DFT results

Calculations on the (11-20) surface of Ti2RhC (R-3m) (5.9 Å film) with GGA-PBEsol yield a calculated band gap Eg of 0.0 eV.